Relaxed structures from a DFT study of Mg on Ti's site next to interstitial H in SrTiO3 (I4/mcm)

They can include metastable forms, forms that only their symmetry keeps from distorting, and reference structures, such as a clean host or a free molecule. Many lattices were held, and may come from another functional. Learned potentials proposed many of the starting structures, and made any amorphous part.

A supercell with the defect (1 H, 1 Mg, 78 O, 26 Sr and 25 Ti atoms, charge -1), relaxed in r2SCAN:
131
Lattice="11.0356 -5.5178 0 8.2767 8.2767 3.913 -2.7588 2.759 11.7386" pbc="T T T"
Mg 0.028 0.03 0.137
Sr 8.276 0.001 1.942
Sr 5.518 2.745 1.949
Sr 11.045 -2.766 1.951
O 8.358 -2.656 1.986
O 5.397 -0.091 1.99
O 10.919 -0.1 1.985
Sr 2.755 0 1.951
O 2.895 2.891 1.992
O 6.876 6.875 3.606
O 1.363 1.371 3.786
O 6.881 1.363 3.812
O 12.397 1.357 3.813
Ti 8.276 -2.762 3.867
O 6.88 -1.388 3.943
O 12.393 -1.396 3.93
Ti 5.516 -0.004 3.897
Ti 11.031 -0.005 3.91
O 15.164 1.367 3.931
Ti 2.79 2.789 3.902
Ti 8.275 2.755 3.907
Ti 13.764 2.781 3.916
O 6.891 4.12 3.923
O 12.412 4.106 3.943
Ti 5.558 5.576 3.858
Ti 10.991 5.557 3.899
O 9.625 -4.146 3.977
O 4.118 1.362 3.953
O 9.637 1.352 3.956
O 9.698 6.85 3.976
O 4.13 -1.399 4.076
O 9.636 -1.399 4.088
O 4.122 4.121 4.124
O 9.651 4.103 4.071
O 15.149 4.137 4.06
Sr 16.553 2.772 5.843
Sr 13.79 5.523 5.848
O 8.118 -2.881 5.885
Sr 11.048 -2.764 5.856
Sr 2.756 0.006 5.859
Sr 8.271 0.008 5.863
Sr 13.802 0.01 5.856
O 5.597 0.083 5.896
O 11.117 0.067 5.901
O 2.621 2.646 5.9
O 13.687 2.649 5.896
O 8.164 2.654 5.895
Sr 5.52 2.772 5.856
Sr 11.034 2.761 5.869
Sr 8.292 5.527 5.85
O 11.146 5.575 5.909
O 5.663 5.654 5.88
O 8.106 8.128 5.984
Ti 8.251 -2.782 7.726
O 9.618 -1.4 7.731
O 4.117 4.143 7.677
O 9.635 4.131 7.714
O 15.154 4.135 7.682
Ti 5.514 0.001 7.807
Ti 11.034 -0.009 7.83
O 4.129 1.386 7.832
O 9.646 1.37 7.839
O 15.171 1.373 7.844
Ti 2.761 2.763 7.806
Ti 8.274 2.753 7.818
Ti 13.796 2.761 7.826
O 6.871 4.113 7.85
Ti 5.535 5.533 7.797
Ti 11.034 5.518 7.81
Ti 8.282 8.282 7.8
O 6.867 -1.397 7.854
O 1.352 4.119 7.864
O 12.398 4.109 7.873
O 9.656 6.879 7.868
O 1.37 1.371 8.012
O 6.895 1.358 7.986
O 12.41 1.36 7.992
O 6.884 6.866 8.06
O 8.39 -2.657 9.802
O 5.389 -0.072 9.797
O 10.914 -0.099 9.799
Sr 2.742 0.003 9.783
Sr 8.266 -0.026 9.795
Sr -0.016 2.744 9.799
Sr 5.517 2.743 9.773
Sr 11.033 2.739 9.787
O 8.366 2.84 9.802
O 2.861 2.855 9.804
O 13.925 2.873 9.807
O 5.387 5.393 9.808
O 10.936 5.407 9.811
Sr 2.749 5.509 9.784
Sr 8.279 5.512 9.781
Sr 13.758 5.515 9.773
Sr 5.521 8.248 9.775
O 8.382 8.372 9.831
O 1.39 1.366 11.624
O 6.884 1.398 11.621
O 12.427 1.399 11.575
O 6.887 6.885 11.63
O 12.39 6.902 11.64
Ti 5.555 -0.038 11.713
Ti 11.012 -0.048 11.74
Ti 2.778 2.739 11.72
Ti 8.28 2.743 11.728
Ti 13.776 2.735 11.742
Ti 5.517 5.49 11.706
Ti 11.012 5.513 11.719
Ti 8.281 8.283 11.716
O 6.879 9.646 11.746
O 6.853 -1.329 11.769
O 4.124 1.397 11.783
O 9.66 1.404 11.773
O 6.896 4.139 11.75
O 12.416 4.149 11.764
O 1.396 4.152 11.754
O 4.145 6.895 11.776
O 9.645 6.887 11.76
O 4.137 4.133 11.91
O 9.641 4.141 11.892
O 9.708 -1.324 11.955
O 15.177 4.141 11.995
O 13.621 2.588 13.706
Sr 11.026 2.761 13.691
Sr 8.28 5.515 13.696
O 5.615 5.574 13.725
O 11.099 5.594 13.719
Sr 13.666 5.558 13.674
Sr 5.556 8.151 13.667
O 8.176 8.16 13.72
H 15.999 4.961 13.993
